DFT results

DFT-r2SCAN predicts that GaN in the P63mc structure containing 6.1×10²⁰ chlorine impurities per cubic centimeter on 1.39% of the nitrogen lattice positions (periodic array of neutral dopants, at the undoped r2SCAN lattice, no spin-orbit coupling) (remark: not checked against measurements) has a Fermi level position above the conduction band edge of the undoped host in the rigid-band approximation (RBA) at the same electron count of 1.338 eV and an electronic density of states at E_F from the undoped band structure, rigidly filled with the same number of conduction electrons of 2e+21 per eV per cm³.

TASK on r²SCAN geometries predicts that wurtzite-phase CdSe (P6_3mc) with an Cl concentration of 4.9×10²⁰ cm⁻³ (2.78% of the Se sites) (periodic array of neutral dopants, at the undoped r2SCAN+rVV10 lattice, no spin-orbit coupling) (remark: not checked against measurements) has an electron Fermi energy (E_F − E_c) with the donors replaced by host atoms and their electrons compensated by jellium of 0.964 eV.

LAK on r²SCAN geometries predicts that a 3C-SiC crystal (F-43m) with 1.5×10²¹ selenium atoms per cubic centimeter incorporated on 3.12% of its silicon sites (periodic array of neutral dopants, at the undoped r2SCAN lattice, site symmetry -43m, no spin-orbit coupling) (remark: not checked against measurements; another form is close in energy, and other methods may prefer it) has an electron Fermi energy (E_F − E_c) with the donors replaced by host atoms and their electrons compensated by jellium of 0.952 eV.

LAK on r²SCAN geometries gives MgZnO₂:Ga (space group Pmc2₁) with Ga substituting 6.25% of Zn, [Ga_Zn] = 1.3×10²¹ cm⁻³ (ordered alloy, periodic array of neutral dopants, at the undoped r2SCAN lattice, no spin-orbit coupling) (remark: not checked against measurements) an electron Fermi energy (E_F − E_c) with the donors replaced by host atoms and their electrons compensated by jellium of 1.086 eV.

HSE06 on r²SCAN geometries predicts that oxygen-doped c-BN (F-43m) (O on 3.12% of N sites, 2.7×10²¹ O atoms per cm³) (periodic array of neutral dopants, at the undoped r2SCAN lattice, no spin-orbit coupling) (remark: not checked against measurements) has an electron Fermi energy (E_F − E_c) with the donors replaced by host atoms and their electrons compensated by jellium of 0.790 eV.

HSE06 on r²SCAN geometries predicts that Fd-3m diamond containing 1.4×10²¹ cm⁻³ of substitutional As (0.781% of all C sites) (periodic array of neutral dopants, at the undoped r2SCAN lattice, no spin-orbit coupling) (remark: not checked against measurements) has an E_F − E_CBM of 0.253 eV.

HSE06 on r²SCAN geometries predicts that bulk ZnSe (F-43m) in which 3.12% of the selenium sites are occupied by bromine (impurity density 6.9×10²⁰ cm⁻³) (periodic array of neutral dopants, at the undoped r2SCAN lattice, no spin-orbit coupling) (remark: not checked against measurements; the sampled k-points may miss some valleys) has an E_F − E_CBM of 1.197 eV.

HSE06 on r²SCAN geometries predicts that 3C-SiC (F-43m) with O on 3.12% of the C sites (1.5×10²¹ cm⁻³) (periodic array of neutral dopants, at the undoped r2SCAN lattice, site symmetry 3m, no spin-orbit coupling) (remark: not checked against measurements; another form is close in energy, and other methods may prefer it) has an electron Fermi energy (E_F − E_c) with the donors replaced by host atoms and their electrons compensated by jellium of 1.010 eV.

TASK on r²SCAN geometries predicts that Zn₂SnO₄ (P₄₁₂₂) with Sb at 1.5×10²¹ cm⁻³ on 6.25% of Zn sites (periodic array of neutral dopants, site beside 4 O, at the undoped r2SCAN lattice, site symmetry 2, no spin-orbit coupling) (remark: not checked against measurements; the Fermi level is uncertain) has an E_F − E_CBM of 0.876 eV.

HSE06 on r²SCAN geometries gives bulk CdTe (F-43m) in which 6.25% of the cadmium sites are occupied by aluminum (impurity density 9.0×10²⁰ cm⁻³) (periodic array of neutral dopants, at the undoped r2SCAN+rVV10 lattice, no spin-orbit coupling) (remark: not checked against measurements) a Fermi level position above the conduction band edge of the undoped host in the rigid-band approximation (RBA) at the same electron count of 1.191 eV and an electronic density of states at E_F from the undoped band structure, rigidly filled with the same number of conduction electrons of 4.8e+21 per eV per cm³.

HSE06 on r²SCAN geometries gives GaAlAs₂ (P-4m2) doped with tellurium to 6.8×10²⁰ cm⁻³ (3.12% of the arsenic sites) (ordered alloy, periodic array of neutral dopants, at the undoped r2SCAN lattice, no spin-orbit coupling) (remark: not checked against measurements) a Fermi level position above the conduction band edge of the undoped host in the rigid-band approximation (RBA) at the same electron count of 0.400 eV and an electronic density of states at E_F from the undoped band structure, rigidly filled with the same number of conduction electrons of 4.9e+21 per eV per cm³.

HSE06 on r²SCAN geometries predicts that rutile GeO₂ (P42/mnm) doped with H on 2.08% of the O sites (1.5×10²¹ cm⁻³) (periodic array of neutral dopants, at the undoped r2SCAN lattice, no spin-orbit coupling) (remark: not checked against measurements) has a Fermi level position above the conduction band edge of the undoped host in the rigid-band approximation (RBA) at the same electron count of 1.302 eV and an electronic density of states at E_F from the undoped band structure, rigidly filled with the same number of conduction electrons of 2.2e+21 per eV per cm³.

TASK on r²SCAN geometries predicts that bulk GaP (F-43m) in which 3.12% of the phosphorus sites are occupied by tellurium (impurity density 7.7×10²⁰ cm⁻³) (periodic array of neutral dopants, at the undoped r2SCAN lattice, no spin-orbit coupling) (remark: not checked against measurements; the sampled k-points may miss some valleys) has an electron Fermi energy (E_F − E_c) with the donors replaced by host atoms and their electrons compensated by jellium of 0.225 eV.

TASK on r²SCAN geometries predicts that Al-substituted ZnTe (F-43m, Zn-site dopant fraction 6.25%, dopant concentration 1.1×10²¹ cm⁻³) (periodic array of neutral dopants, at the undoped r2SCAN+rVV10 lattice, no spin-orbit coupling) (remark: not checked against measurements; the sampled k-points may miss some valleys) has an E_F − E_CBM of 0.543 eV.

DFT-r2SCAN predicts that Zn₂SnO₄ (P₄₁₂₂) with Ce at 3.1×10²¹ cm⁻³ on 12.5% of Zn sites (periodic array of neutral dopants, site beside 4 O, at the undoped r2SCAN lattice, no spin-orbit coupling) (remark: not checked against measurements) has a Fermi level position above the conduction band edge of the undoped host in the rigid-band approximation (RBA) at the same electron count of 1.912 eV and an electronic density of states at E_F from the undoped band structure, rigidly filled with the same number of conduction electrons of 3.6e+21 per eV per cm³.

DFT-r2SCAN predicts that ZnO in the P63mc structure containing 5.9×10²⁰ boron impurities per cubic centimeter on 1.39% of the zinc lattice positions (periodic array of neutral dopants, at the undoped r2SCAN lattice, no spin-orbit coupling) (remark: not checked against measurements) has a Fermi level position above the conduction band edge of the undoped host in the rigid-band approximation (RBA) at the same electron count of 0.869 eV and an electronic density of states at E_F from the undoped band structure, rigidly filled with the same number of conduction electrons of 1.4e+21 per eV per cm³.

LAK on r²SCAN geometries gives Sn-substituted BP (F-43m, B-site dopant fraction 3.12%, dopant concentration 1.3×10²¹ cm⁻³) (periodic array of neutral dopants, at the undoped r2SCAN lattice, no spin-orbit coupling) (remark: not checked against measurements) an E_F − E_CBM of 0.266 eV.

HSE06 on r²SCAN geometries predicts that Sn_Ga-doped α-Ga₂O₃ (R-3c) at 3.12% Ga-site occupancy (1.3×10^21 cm^-3) (periodic array of neutral dopants, at the undoped r2SCAN lattice, no spin-orbit coupling) (remark: not checked against measurements) has a Fermi level position above the conduction band edge of the undoped host in the rigid-band approximation (RBA) at the same electron count of 1.294 eV and an electronic density of states at E_F from the undoped band structure, rigidly filled with the same number of conduction electrons of 1.9e+21 per eV per cm³.

HSE06 on r²SCAN geometries gives bulk AlAs (F-43m) in which 3.12% of the arsenic sites are occupied by sulfur (impurity density 6.8×10²⁰ cm⁻³) (periodic array of neutral dopants, at the undoped r2SCAN lattice, no spin-orbit coupling) (remark: not checked against measurements) a Fermi level position above the conduction band edge of the undoped host in the rigid-band approximation (RBA) at the same electron count of 0.337 eV and an electronic density of states at E_F from the undoped band structure, rigidly filled with the same number of conduction electrons of 3.5e+21 per eV per cm³.

DFT-r2SCAN gives InGaZnO4 (R3m) with I on 2.78% of the O sites (1.4×10²¹ cm⁻³) (crystal with Ga and Zn in separate layers, periodic array of neutral dopants, site beside 1 Ga and 3 Zn, at the undoped r2SCAN lattice, no spin-orbit coupling) (remark: not checked against measurements) an electron Fermi energy (E_F − E_c) with the donors replaced by host atoms and their electrons compensated by jellium of 1.344 eV.

HSE06 on r²SCAN geometries gives cubic BN (F-43m) with S on 3.12% of the N sites (2.7×10²¹ cm⁻³) (periodic array of neutral dopants, at the undoped r2SCAN lattice, no spin-orbit coupling) (remark: not checked against measurements) an E_F − E_CBM of 0.755 eV.

LAK on r²SCAN geometries gives rutile GeO₂ (P42/mnm) doped with F on 3.12% of the O sites (2.2×10²¹ cm⁻³) (periodic array of neutral dopants, at the undoped r2SCAN lattice, no spin-orbit coupling) (remark: not checked against measurements) a Fermi level position above the conduction band edge of the undoped host in the rigid-band approximation (RBA) at the same electron count of 1.546 eV and an electronic density of states at E_F from the undoped band structure, rigidly filled with the same number of conduction electrons of 3e+21 per eV per cm³.

TASK on r²SCAN geometries gives bulk GaP (F-43m) in which 3.12% of the phosphorus sites are occupied by sulfur (impurity density 7.7×10²⁰ cm⁻³) (periodic array of neutral dopants, at the undoped r2SCAN lattice, no spin-orbit coupling) (remark: not checked against measurements) a Fermi level position above the conduction band edge of the undoped host in the rigid-band approximation (RBA) at the same electron count of 0.220 eV and an electronic density of states at E_F from the undoped band structure, rigidly filled with the same number of conduction electrons of 6.2e+21 per eV per cm³.

DFT-r2SCAN predicts that Zn₂SnO₄ (P₄₁₂₂) with In at 3.12% of the Zn positions and a dopant density of 7.7×10^20 cm^-3 (periodic array of neutral dopants, site beside 6 O, at the undoped r2SCAN lattice, site symmetry 2, no spin-orbit coupling) (remark: not checked against measurements; another form is close in energy, and other methods may prefer it) has a Fermi level position above the conduction band edge of the undoped host in the rigid-band approximation (RBA) at the same electron count of 0.966 eV and an electronic density of states at E_F from the undoped band structure, rigidly filled with the same number of conduction electrons of 1.5e+21 per eV per cm³.

TASK on r²SCAN geometries gives bulk AlSb (F-43m) in which 1.56% of the antimony sites are occupied by tellurium (impurity density 2.7×10²⁰ cm⁻³) (periodic array of neutral dopants, at the undoped r2SCAN+rVV10 lattice, no spin-orbit coupling) (remark: not checked against measurements) an electron Fermi energy (E_F − E_c) with the donors replaced by host atoms and their electrons compensated by jellium of 0.117 eV.

TASK on r²SCAN geometries predicts that ZnTe (F-43m) with I on 1.56% of the Te sites (2.8×10²⁰ cm⁻³) (periodic array of neutral dopants, at the undoped r2SCAN+rVV10 lattice, no spin-orbit coupling) (remark: not checked against measurements; the sampled k-points may miss some valleys) has an E_F − E_CBM of 0.395 eV.

HSE06 on r²SCAN geometries predicts that ZnTe (F-43m) with Br on 3.12% of the Te sites (5.6×10²⁰ cm⁻³) (periodic array of neutral dopants, at the undoped r2SCAN+rVV10 lattice, no spin-orbit coupling) (remark: not checked against measurements; the sampled k-points may miss some valleys) has an electron Fermi energy (E_F − E_c) with the donors replaced by host atoms and their electrons compensated by jellium of 0.612 eV.

TASK on r²SCAN geometries predicts that crystalline InGaZnO₄ (R3m) at a substitutional Lu doping level of 1.4×10²¹/cm³ (Zn-site fraction 11.1%) (crystal with Ga and Zn in separate layers, periodic array of neutral dopants, at the undoped r2SCAN lattice, no spin-orbit coupling) (remark: not checked against measurements) has a Fermi level position above the conduction band edge of the undoped host in the rigid-band approximation (RBA) at the same electron count of 1.249 eV and an electronic density of states at E_F from the undoped band structure, rigidly filled with the same number of conduction electrons of 2.1e+21 per eV per cm³.

TASK on r²SCAN geometries gives yttrium-doped c-SrTiO₃ (Pm-3m) (Y on 12.5% of Sr sites, 2.1×10²¹ Y atoms per cm³) (periodic array of neutral dopants, at the undoped r2SCAN lattice, no spin-orbit coupling) (remark: not checked against measurements; forms that distort the whole host were lower) a Fermi level position above the conduction band edge of the undoped host in the rigid-band approximation (RBA) at the same electron count of 0.203 eV and an electronic density of states at E_F from the undoped band structure, rigidly filled with the same number of conduction electrons of 1.7e+22 per eV per cm³.

HSE06 on r²SCAN geometries gives 4H-SiC (P63mc) with Bi on 1.56% of the C sites (7.6×10²⁰ cm⁻³) (periodic array of neutral dopants, site beside 4 Si (hexagonal), at the undoped r2SCAN lattice, site symmetry 3m, no spin-orbit coupling) (remark: not checked against measurements; another form is close in energy, and other methods may prefer it) a Fermi level position above the conduction band edge of the undoped host in the rigid-band approximation (RBA) at the same electron count of 0.288 eV and an electronic density of states at E_F from the undoped band structure, rigidly filled with the same number of conduction electrons of 5.6e+21 per eV per cm³.

LAK on r²SCAN geometries predicts that α-Ga2O3 (R-3c) with Ta on 1.56% of the Ga sites (6.5×10²⁰ cm⁻³) (periodic array of neutral dopants, at the undoped r2SCAN lattice, site symmetry 1, no spin-orbit coupling) (remark: not checked against measurements; another form is close in energy, and other methods may prefer it) has a Fermi level position above the conduction band edge of the undoped host in the rigid-band approximation (RBA) at the same electron count of 0.864 eV and an electronic density of states at E_F from the undoped band structure, rigidly filled with the same number of conduction electrons of 1.3e+21 per eV per cm³.

TASK on r²SCAN geometries predicts that InSb (F-43m) with Se on 3.12% of the Sb sites (4.5×10²⁰ cm⁻³) (periodic array of neutral dopants, at the undoped r2SCAN+rVV10 lattice, no spin-orbit coupling) (remark: not checked against measurements; the sampled k-points may miss some valleys) has an electron Fermi energy (E_F − E_c) with the donors replaced by host atoms and their electrons compensated by jellium of 0.991 eV.